DFT results

Compound & Space group & Case & Method & Remark & Result \\
\hline
a-InGaZnO4 cooled at a rate of 270 × 10¹² K/s & - & O atom (bonded to 1 In, 1 Ga and 1 Zn; 3.16 Å from the defect) at interstitial H (charge -1; as H on metal; nearest metals Zn at 1.6 Å, Ga at 2.4 Å, Ga at 2.6 Å, Zn at 3.3 Å and Zn at 3.4 Å) & r²SCAN & such values missed their lab check; a learned potential made the glass; usually not the lowest form at this charge; includes a lasting rearrangement of the glass & C_Q(¹⁷O) 5.13 MHz; asymmetry parameter η of the electric field gradient tensor 0.49 \\
Br/Mo(110) adlayer system with atomic Br & - & simulation cell of 1.12 nm² in the surface plane & rev-vdW-DF2 & at best metastable in rev-vdW-DF2; a forced packing, past saturation & Φ at 12.5 adsorbates per nm² 5.42 eV; mean Bader partial charge summed over each adsorbate, at 12.5 adsorbates per square nanometer -0.38 e \\
one Pd atom on a free-standing octahedral (1T) PtSe2 monolayer missing one Se atom from the upper face and a nearest Se atom from the lower face & - & - & RPBE on r2SCAN+rVV10 geometries & the same calculation in r2SCAN+rVV10 missed its lab check & E_bind at the most favourable binding site, free-atom reference, positive when bound 3.29 eV; energy at the top of the pass-through barrier, relative to the atom far from the sheet -1.28 eV; energy at the most stable site relative to an adatom on the pristine sheet -1.57 eV; energy of the penetration transition state referenced to the adatom on the pristine sheet 0.45 eV \\
Al vacancy on Al-terminated D023 Al3Zr(110) & - & most stable termination, unreconstructed & r²SCAN & not checked against measurements & attempt frequency ν0 (Vineyard) across [-110] 12 THz; magnitude of the imaginary frequency at the saddle point, across [-110] 2.1 THz \\
second transition state in the aqueous cleavage of the Si-N bond of Si(NH2)3-NH2 (a cluster model of silicon nitride) by water (helped by acetic acid) & - & 3 further explicit waters, etchant at 1 mol/L, associative path; at this point: H transfer & B3LYP-D4/C-PCM & - & r(Si–N_leaving) 2.029 angstrom; imaginary frequency magnitude 738 cm^-1 \\
Si(100)-(2×1) with H-Si-Si-H surface dimers (one H per dimer atom) & - & reaction Si-H* + HfCpCl3 → Si-Cl* + HfH(C5H5)Cl2 (HfCpCl3 = trichloro(cyclopentadienyl)hafnium), lateral cell area: 1.18 nm² & ωB97M-V//r2SCAN+rVV10 & not checked against measurements & reaction energy from the separated reactants to the adsorbed products 0.29 eV; reaction energy from the separated reactants to the separated products 0.99 eV; product desorption energy 0.70 eV \\
amorphous indium gallium zinc oxide with an atomic ratio of In:Ga:Zn = 4:2:3 & - & In atom (bonded to 5 O; 2.55 Å from the defect) at interstitial H (charge -1; as a hydroxyl; nearest metals In at 2.6 Å, In at 2.7 Å, In at 2.8 Å, In at 2.8 Å and Zn at 3.1 Å) & r²SCAN & not checked against measurements; a learned potential made the glass; it may ionize in a larger cell; metals trap two of the electrons, and in HSE06 such forms are almost never as stable as charge +1; includes a lasting rearrangement of the glass; without the cell's charged background, about 0.2 eV higher per unit of positive charge; with the core hole its sign may differ & ΔEB(In 1s, initial state) with respect to the pristine-film In average 0.10 eV; In 1s binding energy shift in the initial-state approximation, relative to the same atom without the defect -0.11 eV \\
Sb-doped monoclinic ZrO2 (P21/c) with Sb on 18.8% of cation sites and charge-compensating vacancies on 4.69% of O sites & - & relaxed lattice parameters and positions (zero stress), one Zr26Sb6O61 SQS, no configurational averaging & r2SCAN+rVV10 & - & CN_eff(Sb) 4.0; average bond length of Sb 2.087 angstrom; CN_eff(Zr) 6.5; average bond length of Zr 2.136 angstrom; CN_eff(O) 3.2; average bond length of O 2.133 angstrom \\
interstitial B at the Σ3 (112)[1-10] symmetric tilt grain boundary in L12 Al3Sc & - & Γ = 1/1.64 atoms/nm² & r²SCAN & not checked against measurements & segregation energy at the most stable site, relative to an interstitial site in bulk Al3Sc (negative = favourable) -1.20 eV \\
gas-phase reaction MoHCl3 → MoCl2 + HCl & - & - & PBE0-D3(BJ) & not checked against measurements & reaction enthalpy at 298 K 192.1 kJ mol⁻¹; reaction entropy at 298 K and 1 bar 147 J/(mol K) \\
the reaction cyclo[CH2CHCHCHCHCH]* → C6H6* + H* on Ir(111) & - & - & rev-vdW-DF2 & not checked against measurements & surface reaction energy ΔE, each adsorbate in its own cell -0.47 eV \\
SiO2 film on the Si(001) substrate & - & Si atom (bonded to 4 O at 1.60 to 1.62 Å; 5.6 Å into the amorphous SiO2 from the interface) (the lower in binding energy of 2 such) in a stack & PBEsol ΔSCF on HSE06 geometries & atoms' shifts narrowly missed their lab check; one small model of the interface; the frozen core made Si's shifts 12% too large in test molecules; includes this model's interface dipole & ΔEB(Si 2p) referenced to the average line position inside the silicon 3.66 eV; initial-state Si 2p CLS (vs. Si interior average) 1.26 eV; Si 2p binding-energy shift due to final-state effects (reference: average line inside the silicon) 2.40 eV \\
ionizing collision of an electron with a free CHFClI molecule producing CFClI + H⁺ + 2e & - & - & B2GP-PLYP-D3(BJ)//ωB97X-D3(BJ) & this method's mean absolute error is over its lab check's limit & thermodynamic energy threshold E_thr at 0 K 17.54 eV \\
gas-phase dissociative ionization e⁻ + Si(vinyl)F2 → SiF2⁺ + C2H3 + 2 e⁻ & - & - & CCSD(T)//ωB97X-D3(BJ) & not checked against measurements & thermodynamic energy threshold E_thr at 0 K 12.83 eV \\
rearranged form of amorphous SiO2 with OH & - & recoil ejection of H from the surface, single trajectory, topmost H bonded to 1 surface O atom and given 7.065 eV of kinetic energy along the outward normal, 1.45 nm² supercell, T = 0 K & r2SCAN molecular dynamics & a learned potential made the glass & backward pull on the H atom 1.51 fs into the trajectory 4.70 eV/Å; backward pull on the H atom 3.28 fs into the trajectory 5.38 eV/Å; backward pull on the H atom 6.06 fs into the trajectory 2.43 eV/Å; backward pull on the H atom 11.09 fs into the trajectory 0.56 eV/Å; backward pull on the H atom 18.79 fs into the trajectory 0.07 eV/Å \\
MoN & Pnma & H trapped at a vacancy of N & r2SCAN+rVV10 on rescaled r2SCAN geometries & not checked against measurements & log10 of the vacancy concentration per host atom required to trap 50% of the H at 100 °C -31.9; log10 of the vacancy concentration per host atom required to trap 50% of the H at 400 °C -17.9; log10 of the vacancy concentration per host atom required to trap 50% of the H at 800 °C -11.5 \\
interstitial hydrogen in amorphous indium gallium zinc oxide (In:Ga:Zn = 2:1:2) & - & - & DD-PBE0 & a learned potential made the glass; not checked against measurements; leaves out levels buried in the valence band; some of its traps are shallow in r2SCAN, and may ionise in a larger cell & standard deviation over sites of the filled Kohn-Sham defect level (charge -1, as a hydroxyl beside two trapped electrons) 0.45 eV \\
the gas-phase reaction Al(CH3CH(CH3)O)(N(CH3)2)2 → AlH(CH3CH(CH3)O)(N(CH3)2) + CH3NCH2 & - & - & RPBE//PBE0-D3(BJ) & the same calculation in ωB97M-V missed its lab check on main-group barriers & ΔH‡(298 K), single step 152.4 kJ mol⁻¹ \\
an O vacancy with added 2 H near the interface of amorphous SiO2 on amorphous InGaZnO4 & - & 6.4 Å into the amorphous InGaZnO4 from interface 1 & TASK & one site in one model; shallow levels aren't counted; the passivant doesn't stay bonded at the defect; includes a wider rearrangement of the stack; its depth differs with its charge & equilibrium charge state for EF = E_VBM of a-InGaZnO4 4 e; equilibrium defect charge in the n-type limit, EF = EC of amorphous InGaZnO4 2 e \\
a free-standing (111) film of 5 cation layers cut from cubic P-43m HfO2 & - & with 1 HF taken up on each face per 44 Å² cell & r2SCAN+rVV10 & not checked against measurements; the film left that phase as it relaxed, and what it became depends on the search & Δd_1,2/d_bulk (cation layers counted from the surface, average of both surfaces) -0.1 %; Δd_2,3/d_bulk (cation layers counted from the surface, average of both surfaces) 0.8 % \\
+2 charge state of a peroxide created by self-trapping of holes in a-In-Ga-O (In-to-Ga ratio of 3 to 1) & - & located within a few Å of an O atom contributing to the VBM, whose bonds were originally 2.03 Å to Ga and 2.08 and 2.08 Å to In & r²SCAN & a learned potential made the glass; not checked against measurements, and a related check on crystals missed; a single hole may be bound too weakly; one site in one model & effective correlation energy U -0.34 eV \\
gaseous Ti(NH2) & - & name: amidotitanium & r2SCAN-D4//ωB97X-D3(BJ) & not checked against measurements & vertical ionization energy 6.42 eV; adiabatic ionization potential 6.40 eV; E(neutral) − E(anion) with both at the neutral equilibrium geometry 0.47 eV; adiabatic electron affinity (EA_a) 0.48 eV; first VDE of the corresponding monoanion 0.49 eV \\
the gas-phase dissociative ionization e⁻ + MoCp2Br → MoCpBr + Cp⁺ + 2 e⁻ & - & - & PBE0-D3(BJ)//ωB97X-D3(BJ) & not checked against measurements & thermodynamic energy threshold E_thr at 0 K 11.82 eV \\
gaseous InMeI2⁻ & - & doublet, anion of: diiodo(methyl)indium & ωB97X-D3(BJ) & - & zero point energy (ZPE) 0.982 eV; harmonic wavenumber of the lowest-frequency vibration 42 cm^-1; highest ν_harm 3149 cm^-1 \\